DFT results

r²SCAN+rVV10 run on La4TeSeS2 (P2/m) finished: La 5d orbital occupancy per atom = 2.1, La 4f orbital occupancy per atom = 0.2, normalized first moment of the occupied La 4f projected density of states about EF = -2.34 eV, Te 5s orbital occupancy per atom = 1.5, normalized first moment of the occupied Te 5s projected density of states about EF = -12.12 eV, Te 5p orbital occupancy per atom = 4.4
r2SCAN meta-GGA run on Cs2NaAu2 (C2/c) finished: Cs 5p orbital occupancy per atom = 6.0, normalized first moment of the occupied Cs 5p projected density of states about EF = -10.56 eV, Au 5d orbital occupancy per atom = 9.9, normalized first moment of the occupied Au 5d projected density of states about EF = -4.07 eV
r2SCAN meta-GGA run on YNiAu (C2/m) finished: Y 4d orbital occupancy per atom = 2.1, normalized first moment of the occupied Y 4d projected density of states about EF = -2.56 eV, Ni 3d orbital occupancy per atom = 8.9, normalized first moment of the occupied Ni 3d projected density of states about EF = -1.62 eV, Au 5d orbital occupancy per atom = 9.6, normalized first moment of the occupied Au 5d projected density of states about EF = -5.00 eV
r2SCAN meta-GGA run on SrCu4Si (Cmmm) finished: Cu 3d orbital occupancy per atom = 9.8, normalized first moment of the occupied Cu 3d projected density of states about EF = -3.22 eV, Si 3p orbital occupancy per atom = 3.7, normalized first moment of the occupied Si 3p projected density of states about EF = -3.50 eV
r2SCAN meta-GGA run on PtIn3Ga3Ge2 (P-62m) finished: Ge 4p orbital occupancy per atom = 2.7, normalized first moment of the occupied Ge 4p projected density of states about EF = -3.42 eV
r²SCAN+rVV10 run on ZrGeF6 (P2/c) finished: F 2p orbital occupancy per atom = 5.5, centre of gravity of the occupied F 2p states with respect to the top of the valence band = -3.70 eV
r²SCAN+rVV10 run on C10H8I3InO2 (P-1) finished: C 2p orbital occupancy per atom = 2.7, centre of gravity of the occupied C 2p states with respect to the top of the valence band = -5.20 eV, O 2p orbital occupancy per atom = 3.8, centre of gravity of the occupied O 2p states with respect to the top of the valence band = -5.91 eV, I 5p orbital occupancy per atom = 5.4, centre of gravity of the occupied I 5p states with respect to the top of the valence band = -0.82 eV
r²SCAN+rVV10 run on Mg2Al2Se5 (P-3m1) finished: Al 3p orbital occupancy per atom = 1.6, Se 4p orbital occupancy per atom = 4.9, centre of gravity of the occupied Se 4p states with respect to the top of the valence band = -2.64 eV
r²SCAN+rVV10 run on KMgAsTe3 (P21/m) finished: K 3p orbital occupancy per atom = 6.0, centre of gravity of the occupied K 3p states with respect to the top of the valence band = -13.95 eV, As 4s orbital occupancy per atom = 1.9, centre of gravity of the occupied As 4s states with respect to the top of the valence band = -10.08 eV, As 4p orbital occupancy per atom = 2.9, centre of gravity of the occupied As 4p states with respect to the top of the valence band = -3.53 eV
r2SCAN meta-GGA run on Laves phase U2Fe3Ge (P63/mmc) finished: U 6d orbital occupancy per atom = 3.1, normalized first moment of the occupied U 6d projected density of states about EF = -2.89 eV, U 5f orbital occupancy per atom = 3.0, normalized first moment of the occupied U 5f projected density of states about EF = -1.13 eV, Fe 3d orbital occupancy per atom = 6.7, normalized first moment of the occupied Fe 3d projected density of states about EF = -2.62 eV
r2SCAN meta-GGA run on KRhPaS3 (Cmcm) finished: K 3p orbital occupancy per atom = 6.0, normalized first moment of the occupied K 3p projected density of states about EF = -14.35 eV, Rh 4d orbital occupancy per atom = 8.1, normalized first moment of the occupied Rh 4d projected density of states about EF = -2.48 eV, Pa 6d orbital occupancy per atom = 2.9, Pa 5f orbital occupancy per atom = 1.7
r2SCAN meta-GGA run on TaNbMn2 (P4/mmm) finished: Ta 5d orbital occupancy per atom = 4.0, normalized first moment of the occupied Ta 5d projected density of states about EF = -2.79 eV, Nb 4d orbital occupancy per atom = 4.3, normalized first moment of the occupied Nb 4d projected density of states about EF = -2.83 eV, Mn 3d orbital occupancy per atom = 5.9, normalized first moment of the occupied Mn 3d projected density of states about EF = -1.91 eV
r²SCAN+rVV10 run on C14H8BrFe2NO6S2 (P-1) finished: C 2p orbital occupancy per atom = 2.5, centre of gravity of the occupied C 2p states with respect to the top of the valence band = -6.01 eV, O 2p orbital occupancy per atom = 4.4, centre of gravity of the occupied O 2p states with respect to the top of the valence band = -6.98 eV, S 3p orbital occupancy per atom = 4.2, centre of gravity of the occupied S 3p states with respect to the top of the valence band = -3.34 eV
r2SCAN meta-GGA run on BaCu3Ga2 (Cmcm) finished: Ba 5p orbital occupancy per atom = 6.0, normalized first moment of the occupied Ba 5p projected density of states about EF = -13.76 eV, Cu 3d orbital occupancy per atom = 9.7, normalized first moment of the occupied Cu 3d projected density of states about EF = -3.17 eV, Ga 4s orbital occupancy per atom = 1.3, normalized first moment of the occupied Ga 4s projected density of states about EF = -6.84 eV
r²SCAN+rVV10 run on Rb2CoCrSe4 (Fddd) finished: Se 4p orbital occupancy per atom = 4.7, centre of gravity of the occupied Se 4p states with respect to the top of the valence band = -2.91 eV
r²SCAN+rVV10 run on K2LiMgCl5 (Cmc21) finished: K 3p orbital occupancy per atom = 6.0, centre of gravity of the occupied K 3p states with respect to the top of the valence band = -11.08 eV, Cl 3p orbital occupancy per atom = 5.8, centre of gravity of the occupied Cl 3p states with respect to the top of the valence band = -1.23 eV
r²SCAN+rVV10 run on La4Bi2N2S (C2/m) finished: La 5d orbital occupancy per atom = 1.6, normalized first moment of the occupied La 5d projected density of states about EF = -2.84 eV, La 4f orbital occupancy per atom = 0.2, normalized first moment of the occupied La 4f projected density of states about EF = -2.12 eV, Bi 6s orbital occupancy per atom = 1.7, normalized first moment of the occupied Bi 6s projected density of states about EF = -10.52 eV
r²SCAN+rVV10 run on TlVCl6 (R-3) finished: Tl 6s orbital occupancy per atom = 1.9, centre of gravity of the occupied Tl 6s states with respect to the top of the valence band = -2.82 eV, Tl 6p orbital occupancy per atom = 0.7, V 3d orbital occupancy per atom = 3.4, Cl 3p orbital occupancy per atom = 5.3, centre of gravity of the occupied Cl 3p states with respect to the top of the valence band = -1.87 eV
r2SCAN meta-GGA run on YAg2Sb2 (Cmcm) finished: Sb 5p orbital occupancy per atom = 3.6, normalized first moment of the occupied Sb 5p projected density of states about EF = -2.97 eV
r2SCAN meta-GGA run on MnPdPtAl (F-43m) finished: Mn 3d orbital occupancy per atom = 5.5, normalized first moment of the occupied Mn 3d projected density of states about EF = -3.39 eV, Pd 4d orbital occupancy per atom = 9.4, normalized first moment of the occupied Pd 4d projected density of states about EF = -3.71 eV, Pt 5d orbital occupancy per atom = 9.1, normalized first moment of the occupied Pt 5d projected density of states about EF = -4.03 eV
r2SCAN meta-GGA run on Ca2NiRh3Sn4 (P-4m2) finished: Sn 5p orbital occupancy per atom = 2.9, normalized first moment of the occupied Sn 5p projected density of states about EF = -3.15 eV
r²SCAN+rVV10 run on La10Os2I15 (P-1) finished: I 5p orbital occupancy per atom = 5.3, centre of gravity of the occupied I 5p states with respect to the top of the valence band = -4.21 eV
r²SCAN+U run on CeBiO2Cl2 (P4mm) finished: Bi 6p orbital occupancy per atom = 1.3, centre of gravity of the occupied Bi 6p states with respect to the top of the valence band = -5.27 eV, O 2p orbital occupancy per atom = 4.9, centre of gravity of the occupied O 2p states with respect to the top of the valence band = -4.08 eV, Cl 3p orbital occupancy per atom = 5.5, centre of gravity of the occupied Cl 3p states with respect to the top of the valence band = -3.91 eV
r2SCAN meta-GGA run on La2Mg4IrPt (Amm2) finished: Pt 5d orbital occupancy per atom = 9.2, normalized first moment of the occupied Pt 5d projected density of states about EF = -3.49 eV
r2SCAN meta-GGA run on YRuGe (I4/mmm) finished: Ge 4p orbital occupancy per atom = 3.0, normalized first moment of the occupied Ge 4p projected density of states about EF = -2.84 eV
r2SCAN meta-GGA run on LaPdPtGa (P-3m1) finished: La 5d orbital occupancy per atom = 2.0, normalized first moment of the occupied La 5d projected density of states about EF = -2.79 eV, La 4f orbital occupancy per atom = 0.2, normalized first moment of the occupied La 4f projected density of states about EF = -2.40 eV, Pd 4d orbital occupancy per atom = 9.3, normalized first moment of the occupied Pd 4d projected density of states about EF = -3.34 eV
r²SCAN+U+rVV10 run on Cu3(SeO3)2Br2 (C2/m) finished: Cu 3d orbital occupancy per atom = 9.2, centre of gravity of the occupied Cu 3d states with respect to the top of the valence band = -3.61 eV, Se 4p orbital occupancy per atom = 2.1, centre of gravity of the occupied Se 4p states with respect to the top of the valence band = -5.44 eV, Br 4p orbital occupancy per atom = 5.5, centre of gravity of the occupied Br 4p states with respect to the top of the valence band = -1.20 eV
r²SCAN+rVV10 run on C13H8CuF3N2Se (C2/m) finished: C 2p orbital occupancy per atom = 2.4, centre of gravity of the occupied C 2p states with respect to the top of the valence band = -6.47 eV, Se 4p orbital occupancy per atom = 4.5, centre of gravity of the occupied Se 4p states with respect to the top of the valence band = -3.11 eV, F 2p orbital occupancy per atom = 4.9, centre of gravity of the occupied F 2p states with respect to the top of the valence band = -7.71 eV
r²SCAN+rVV10 run on C11H9FN2O2 (P-1) finished: N 2p orbital occupancy per atom = 3.2, centre of gravity of the occupied N 2p states with respect to the top of the valence band = -5.64 eV, F 2p orbital occupancy per atom = 5.2, centre of gravity of the occupied F 2p states with respect to the top of the valence band = -6.05 eV
r²SCAN+rVV10 run on Zr2NbTe4 (C2/m) finished: Zr 4d orbital occupancy per atom = 3.1, normalized first moment of the occupied Zr 4d projected density of states about EF = -2.54 eV, Nb 4d orbital occupancy per atom = 4.4, normalized first moment of the occupied Nb 4d projected density of states about EF = -2.23 eV, Te 5s orbital occupancy per atom = 1.7, normalized first moment of the occupied Te 5s projected density of states about EF = -11.91 eV
r²SCAN+rVV10 run on C24H18Cu2I2N4O3 (C2) finished: N 2p orbital occupancy per atom = 3.4, centre of gravity of the occupied N 2p states with respect to the top of the valence band = -6.23 eV, H 1s orbital occupancy per atom = 0.6, centre of gravity of the occupied H 1s states with respect to the top of the valence band = -7.01 eV, Cu 3d orbital occupancy per atom = 9.8, centre of gravity of the occupied Cu 3d states with respect to the top of the valence band = -1.33 eV
r²SCAN+rVV10 run on NaInSn2I6 (R3) finished: I 5p orbital occupancy per atom = 5.3, centre of gravity of the occupied I 5p states with respect to the top of the valence band = -2.56 eV